First-principles data

KLiS [P63/mmc, hexagonal], chlorine substitutional on sulfur (ClS), 1 in 8
functional: r2SCAN
a-axis lattice constant: 4.194 Å
c: 9.393 Å
mean dopant-site bond length (CN = 3): 2.586 Å
change in cell volume per atom: 4.888 %

Sr3Al2Si2 [C2/m, monoclinic], germanium substitutional on aluminum (GeAl), 1 in 10
functional: r2SCAN
a-axis lattice constant: 6.404 Å
b-axis lattice constant: 19.14 Å
c: 4.189 Å
mean dopant-site bond length (CN = 3): 2.526 Å
change in cell volume per atom: -0.755 %

Mg6AuZn [C2/m, monoclinic], platinum substitutional on gold (PtAu), 1 in 4
functional: r2SCAN
a-axis lattice constant: 6.619 Å
b-axis lattice constant: 6.603 Å
c: 7.877 Å
mean dopant-site bond length (CN = 8): 2.755 Å
change in cell volume per atom: -1.281 %

Li2ZnGeSe4 [Pc, monoclinic], bromine substitutional on selenium (BrSe) (site 3 of 4), 1 in 16
functional: HSE06
a-axis lattice constant: 6.594 Å
b-axis lattice constant: 7.067 Å
c: 10.51 Å
mean dopant-site bond length (CN = 4): 2.652 Å
change in cell volume per atom: 1.671 %

ZrSeTe, arsenic substitutional on selenium (AsSe) in a sheet, 1 in 12
functional: r2SCAN
a-axis lattice constant: 3.902 Å
distance between the outermost atomic planes: 3.359 Å
mean dopant-site bond length (CN = 3): 2.618 Å
change in the in-plane area per atom: -1.067 %

ZnGaAlSe3Te [P1, triclinic]
functional: HSE06
a-axis lattice constant: 5.701 Å
b-axis lattice constant: 5.735 Å
c: 6.805 Å

LaRuSn [C2/m, monoclinic]
functional: r2SCAN
a-axis lattice constant: 11.87 Å
b-axis lattice constant: 4.867 Å
c: 5.178 Å
calculated density: 8.220 g/cm³
⟨d_NN⟩: 2.639 Å
lattice parameter β (conventional cell): 104.2 °

delafossite LaCuO2 [R-3m], Eu substituting for La, 25% Eu
functional: PBEsol
a-axis lattice constant: 3.784 Å
c: 16.75 Å
mean dopant-site bond length (CN = 6): 2.370 Å
change in cell volume per atom: -2.098 %

L12 MnPt3, niobium substitutional on manganese (NbMn), 1 in 8
functional: PBEsol
a-axis lattice constant: 3.883 Å
mean dopant-site bond length (CN = 12): 2.746 Å
change in cell volume per atom: 0.849 %

Ti4Ru [P-1, triclinic]
functional: r2SCAN
a-axis lattice constant: 3.087 Å
b-axis lattice constant: 5.326 Å
c: 5.327 Å
calculated density: 6.053 g/cm³
⟨d_NN⟩: 2.630 Å
mean interatomic distance between titanium and its 14 nearest neighbouring atoms: 2.950 Å

cubic perovskite BaMoO3, hafnium substitutional on molybdenum (HfMo), 1 in 8
functional: r2SCAN
a-axis lattice constant: 4.056 Å
mean dopant-site bond length (CN = 6): 2.056 Å
change in cell volume per atom: 1.352 %

ZrV3Mo2N6 [P3m1, trigonal], chromium substitutional on molybdenum (Cr_{Mo}) (site 1 of 2), 16.7% Cr
functional: r2SCAN
a-axis lattice constant: 2.836 Å
c: 16.45 Å
mean dopant-site bond length (CN = 6): 2.112 Å
change in cell volume per atom: -1.018 %

Mg9In4 [I4/m, tetragonal], calcium substitutional on magnesium (CaMg) (site 3 of 3), 1 in 27
functional: r2SCAN
a-axis lattice constant: 11.44 Å
c: 4.544 Å
mean dopant-site bond length (CN = 12): 3.263 Å
change in cell volume per atom: 1.647 %

CaFeO2Cl [C2/m, monoclinic], scandium substitutional on calcium (ScCa), 1 in 6
functional: r2SCAN
remark: not the ground state
a-axis lattice constant: 10.15 Å
b-axis lattice constant: 3.779 Å
c: 8.655 Å
mean dopant-site bond length (CN = 3): 2.024 Å
change in cell volume per atom: -1.401 %

HfGeTe, slab model of the (100) surface, about 10 Å thick
functional: PBEsol
a-axis lattice constant: 3.838 Å
b-axis lattice constant: 8.443 Å
⟨d_NN⟩: 2.803 Å
distance between the outermost atomic planes: 8.013 Å

KAgRuCl6 [P312], Se substituting for Cl, 16.7% Se
functional: r2SCAN
a-axis lattice constant: 6.426 Å
c: 7.369 Å
average distance from the dopant site to its nearest neighbor: 2.244 Å
change in cell volume per atom: 2.033 %

TiTa2Mo6 [P-31m], Cr substituting for Mo, 1 in 18
functional: r2SCAN
a-axis lattice constant: 7.694 Å
c: 2.805 Å
mean dopant-site bond length (CN = 8): 2.717 Å
change in cell volume per atom: -0.853 %

Ba2Ag [I4/mmm, tetragonal]
functional: r2SCAN
a-axis lattice constant: 4.140 Å
c: 15.31 Å
calculated density: 4.841 g/cm³
⟨d_NN⟩: 3.511 Å
shortest nearest-neighbor distance: 3.511 Å

BaMg2Ag4Zn [R-3m], Li substituting for Ag (13-fold site), 1 in 16
functional: r2SCAN
a-axis lattice constant: 4.638 Å
c: 29.28 Å
mean dopant-site bond length (CN = 13): 3.010 Å
change in cell volume per atom: 0.235 %

RhGa4Al [I4/mcm, tetragonal], silicon substitutional on aluminum (SiAl), 1 in 4
functional: r2SCAN
remark: doubtful: the k-mesh, or the interpolation on it, may be too coarse
a-axis lattice constant: 6.434 Å
c: 9.506 Å
mean dopant-site bond length (CN = 2): 2.318 Å

Ba2Mg6In [C2/m], La substituting for Ba, 1 in 8
functional: r2SCAN
a-axis lattice constant: 10.69 Å
b-axis lattice constant: 6.887 Å
c: 7.362 Å
mean dopant-site bond length (CN = 17): 3.809 Å
change in cell volume per atom: -1.540 %

ScAlO3 perovskite [Pnma], Fe substituting for Al, 1 in 8
functional: r2SCAN
a-axis lattice constant: 5.248 Å
b-axis lattice constant: 7.256 Å
c: 4.944 Å
mean dopant-site bond length (CN = 6): 1.984 Å
change in cell volume per atom: 1.413 %

TaSn2SSe5 [P3m1]
functional: r2SCAN+D3(BJ)
a-axis lattice constant: 3.690 Å
c: 18.52 Å

L12 NbRu3 [Pm-3m, cubic], iridium substitutional on ruthenium (IrRu), 1 in 24
functional: r2SCAN
a-axis lattice constant: 3.873 Å
mean dopant-site bond length (CN = 12): 2.745 Å
change in cell volume per atom: 0.081 %